Computed values

1. tetragonal Rb2TiBrCl5 [I4mm], uniaxially strained by +1.5% along [110]: PBEsol elastic strain energy 0.253 meV per atom, stress along the uniaxial loading direction (positive for tension) 0.201 GPa
2. orthorhombic Zr2Co2Ni [Immm], (001)-plane biaxial strain: +1.6%: EAM (force field) elastic strain energy 4.888 meV per atom, mean in-plane stress σ∥ (positive = tensile) 3.143 GPa
3. hexagonal In2SeS [P-6m2], (0001)-plane biaxial strain: +1%: SevenNet-l3i5+D3(BJ) (machine-learned potential) elastic strain energy 1.592 meV per atom, mean in-plane stress σ∥ (positive = tensile) 0.893 GPa
4. tetragonal Hf2Ti2IrCu [P4/mmm], (001)-plane biaxial strain: -1.2%: PET-OMat-S (machine-learned potential) elastic strain energy 2.398 meV per atom, mean in-plane stress σ∥ (positive = tensile) -1.941 GPa
5. trigonal CoNi4Al5 [P3m1], (0001)-plane biaxial strain: -1.2%: MACE-MPA-0 (machine-learned potential) elastic strain energy 2.796 meV per atom, mean in-plane stress σ∥ (positive = tensile) -2.987 GPa
6. tetragonal Sc4AlInSi4 [P4/m], strained +4.5% in shear between [110] and [001]: PET-MAD-S 1.6 (machine-learned potential) elastic strain energy 7.645 meV per atom, stress in shear 3.028 GPa
7. rhombohedral SrCu [R-3m], (0001)-plane biaxial strain: +1.5%: PET-OMat-S (machine-learned potential) elastic strain energy 2.681 meV per atom, mean in-plane stress σ∥ (positive = tensile) 0.904 GPa
8. tetragonal Ca4Mg4Si3Ge [I4mm], (001)-plane biaxial strain: +1.5%: r²SCAN elastic strain energy 3.099 meV per atom, mean in-plane stress σ∥ (positive = tensile) 1.426 GPa
9. cubic Cd3In [Pm-3m], (001)-plane biaxial strain: +1.6%: r²SCAN (remark: doubtful) elastic strain energy 1.742 meV per atom
10. C24H56BiI9N4 [P-1], +3% uniaxial strain along [010], other dimensions held: PBEsol elastic strain energy 0.201 meV per atom, stress along the uniaxial loading direction (positive for tension) 0.188 GPa
11. tetragonal ScPb2TaO6 [P4/mbm], uniaxially strained by -3% along [100]: SevenNet-0 (machine-learned potential) elastic strain energy 7.126 meV per atom, stress along the uniaxial loading direction (positive for tension) -5.553 GPa
12. monoclinic bismuth tetroxide [C2/c], (001)-plane biaxial strain: +1%: PET-MAD-S 1.6 (machine-learned potential) elastic strain energy 1.389 meV per atom, mean in-plane stress σ∥ (positive = tensile) 1.584 GPa
13. tetragonal Ce2Se2BrCl [P-4m2], +2% strain along [001], no Poisson relaxation: PET-OMat-S (machine-learned potential) elastic strain energy 3.625 meV per atom, stress along the uniaxial loading direction (positive for tension) 2.160 GPa
14. Sc3GaAl2N6 [Cm], -1.6% uniaxial strain along [001]: PET-MAD-S 1.6+D3(BJ) (machine-learned potential) elastic strain energy 2.566 meV per atom, stress along the uniaxial loading direction (positive for tension) -4.224 GPa
15. N-Nb2O5 [C2/m], -3.6% biaxial strain in the (001) plane, other dimensions held: r²SCAN (remark: doubtful: the cell isn't fully relaxed) elastic strain energy 45.57 meV per atom, mean in-plane stress σ∥ (positive = tensile) -14.32 GPa
16. rhombohedral Al2NP [R3m], (10-10) plane strained biaxially by +1.6%, remaining dimensions unchanged: PBEsol+D3 elastic strain energy 6.759 meV per atom, mean in-plane stress σ∥ (positive = tensile) 4.306 GPa